Calculated properties

When the reaction Rh(MeCp)(chd)* → Rh(MeCp)* + chd* on Rh(211) precovered with 11.2 H per nm² (1.78 nm² cell, chd: 1,3-cyclohexadiene) is calculated with r2SCAN+rVV10//rev-vdW-DF2 (remark: the same calculation in rev-vdW-DF2 missed its lab check on clean surfaces' barriers; DFT didn't follow the whole path; an earlier saddle may be higher; the slab's lower magnetic state isn't used), the TS energy vs. gas-phase reactant is -2.16 eV. We ran r2SCAN+rVV10//rev-vdW-DF2 on the decomposition of surface-bound SiCl4 to surface-bound SiCl3 and Cl on Si-terminated CoSi2(111) bearing an Cl precoverage of 9.0 per nm² (lateral cell area: 1.12 nm²) (remark: the same calculation in rev-vdW-DF2 missed its lab check on clean surfaces' barriers; the barrier may be too high, as the path starts above the reactants' lowest state; the saddle has no imaginary mode on a rigid slab; the surface itself rearranges; the layer rearranges into a higher form than its reference, and a lower one may exist; may include a further rebuilding of the surface; the saddle is mainly another motion than the bond's breaking) and found that its TS energy vs. gas-phase reactant is 3.67 eV and its transition-state destabilization relative to the clean surface, both energies referenced to the gas (positive = less stable) is 3.03 eV. When the elementary step SiCl4* → SiCl3* + Cl* on RuSi(110) (CsCl structure, Ru/Si termination) precovered with 12.3 O nm⁻² (lateral cell area: 0.97 nm²) is calculated with r2SCAN+rVV10//rev-vdW-DF2 (remark: the same calculation in rev-vdW-DF2 missed its lab check on clean surfaces' barriers; the layer has a lower arrangement that the search missed; the surface itself rearranges; counts from the reactant's rearranged layer; the search may have missed a lower arrangement of the layer; may include a further rebuilding of the surface; only an estimate, as no saddle converged; DFT didn't follow the whole path), the TS energy vs. gas-phase reactant is 1.66 eV. When the reaction CO* → C* + O* on Si-terminated TaSi2(10-12) precovered with 5.9 O per nm² (lateral cell area: 1.53 nm²) is calculated with optB88-vdW//rev-vdW-DF2 (remark: the same calculation in rev-vdW-DF2 missed its lab check on clean surfaces' barriers; the barrier may be too high, as the path starts above the reactants' lowest state; the surface itself rearranges; any barrier to entering the layer is left out), the TS energy vs. gas-phase reactant is -0.08 eV. We ran optB88-vdW//rev-vdW-DF2 on the reaction Ni(EtCp)2* → Ni(EtCp)* + (EtCp)* on Ni/Si-terminated NiSi(111) precovered with 3.9 CH3 per nm² (1.54 nm² cell) (remark: the same calculation in rev-vdW-DF2 missed its lab check on clean surfaces' barriers; a lower path may have been missed; any barrier to entering the layer is left out; DFT didn't follow the whole path) and found that its TS energy vs. gas-phase reactant is -0.51 eV. We ran optB88-vdW//rev-vdW-DF2 on the loss of one H atom from adsorbed CH3CH2I to the Mo(110) surface, leaving CH3CHI* and H*, at a fluorine precoverage of 10.7 atoms per nm² (lateral cell area: 1.12 nm²) (remark: the same calculation in rev-vdW-DF2 missed its lab check on clean surfaces' barriers; the layer has a lower arrangement that the search missed; the layer rearranges into a higher form than its reference, and a lower one may exist; any barrier to entering the layer is left out) and found that its TS energy vs. gas-phase reactant is 0.22 eV. We ran r2SCAN+rVV10//rev-vdW-DF2 on the cleavage of CH3CH(CH3)OH* into CH3CH(CH3)O* and H* on the (111) face of iridium predosed with 2.5 Me-amd per square nanometre (1.61 nm² cell, Me-amd: N,N'-dimethylacetamidinate) (remark: the same calculation in rev-vdW-DF2 missed its lab check on clean surfaces' barriers; any barrier to entering the layer is left out) and found that its TS energy vs. gas-phase reactant is -0.22 eV. When the dissociation of adsorbed CH3CH2OH into CH3CHOH* and H* on Ru(0001) bearing 1.3 2,4-dimethylpentadienyl per nm² (1.59 nm² cell, dmpd: 2,4-dimethylpentadienyl) is calculated with r2SCAN+rVV10//rev-vdW-DF2 (remark: the same calculation in rev-vdW-DF2 missed its lab check on clean surfaces' barriers; any barrier to entering the layer is left out), the TS energy vs. gas-phase reactant is -0.17 eV. When the reaction NiCp(NO)* → Ni(NO)* + (Cp)* on Ni-terminated δ-Ni2Si(100) (axes b < a < c) precovered with 3.8 Cl per nm² (lateral cell area: 1.05 nm²) is calculated with optB88-vdW//rev-vdW-DF2 (remark: the same calculation in rev-vdW-DF2 missed its lab check on clean surfaces' barriers; the barrier may be too high, as the path starts above the reactants' lowest state; the layer rearranges into a higher form than its reference, and a lower one may exist), the TS energy vs. gas-phase reactant is -1.40 eV and the transition-state destabilization relative to the clean surface, both energies referenced to the gas (positive = less stable) is 0.42 eV. When the reaction Si2H6* → SiH3SiH2* + H* on Si-terminated PtSi(011) (axes b < a < c) precovered with 4.4 PF3 per nm² (lateral cell area: 1.58 nm²) is calculated with optB88-vdW//rev-vdW-DF2 (remark: the same calculation in rev-vdW-DF2 missed its lab check on clean surfaces' barriers; the layer has a lower arrangement that the search missed; the barrier may be too high, as the path starts above the reactants' lowest state; counts from the reactant's rearranged layer; the top may be too high, as its layer is in a higher form than the reactant's; the search may have missed a lower arrangement of the layer), the TS energy vs. gas-phase reactant is 1.01 eV and the transition-state destabilization relative to the clean surface, both energies referenced to the gas (positive = less stable) is 1.13 eV. When the reaction Al(Me-amd)(C2H5)2* → Al(C2H5)2* + Me-amd* on Al/Cu-terminated θ-CuAl2(101) (Me-amd: N,N'-dimethylacetamidinate) is calculated with RPBE//rev-vdW-DF2, the TS energy vs. gas-phase reactant is 0.38 eV. We ran RPBE//rev-vdW-DF2 on the reaction TiCpCl3* → TiCl3* + (Cp)* on Si-terminated C54-TiSi2(111) precovered with 3.7 N(CH3)2 per nm² (lateral cell area: 1.36 nm²) (remark: the surface itself rearranges; the layer rearranges into a higher form than its reference, and a lower one may exist; a lower path may have been missed; only an estimate, as no saddle converged) and found that its TS energy vs. gas-phase reactant is 4.29 eV. We ran RPBE//rev-vdW-DF2 on the dissociation of adsorbed Al(CH3CH(CH2)CH3)3 into Al(CH3CH(CH2)CH3)2* plus CH3CH(CH2)CH3* on mixed Al/Ni-terminated NiAl(110) preloaded with 1.8 PF3 per square nanometre (lateral cell area: 1.64 nm²) (remark: the saddle has no imaginary mode on a rigid slab) and found that its TS energy vs. gas-phase reactant is 1.16 eV. When the reaction AlH3(N(CH3)3)* → AlH2(N(CH3)3)* + H* on Al-terminated Al3Ta(110) precovered with 8.6 CH3O per nm² (1.4 nm² cell) is calculated with r2SCAN+rVV10//rev-vdW-DF2 (remark: the same calculation in rev-vdW-DF2 missed its lab check on clean surfaces' barriers; the layer has a lower arrangement that the search missed; the surface itself rearranges; the layer rearranges into a higher form than its reference, and a lower one may exist; any barrier to entering the layer is left out; only an estimate, as no saddle converged), the TS energy vs. gas-phase reactant is 0.07 eV. We ran optB88-vdW//rev-vdW-DF2 on the reaction Mo(N(CH3)2)4* → Mo(CH3NCH2)(N(CH3)2)3* + H* on Si-terminated tetragonal MoSi2(112) precovered with 4.8 H per nm² (lateral cell area: 1.65 nm²) (remark: the same calculation in rev-vdW-DF2 missed its lab check on clean surfaces' barriers; the surface itself rearranges; any barrier to entering the layer is left out) and found that its TS energy vs. gas-phase reactant is -2.18 eV. We ran optB88-vdW//rev-vdW-DF2 on the reaction Ru(acac)2(CO)2* → Ru(acac)(CO)2* + acac* on Al-terminated RuAl(100) precovered with 1.9 acac per nm² (1.61 nm² cell, acac: acetylacetonate) (remark: the same calculation in rev-vdW-DF2 missed its lab check on clean surfaces' barriers; the barrier may be far too high, as the path may not begin at the reactant's lowest pose; any barrier to entering the layer is left out) and found that its TS energy vs. gas-phase reactant is -2.89 eV.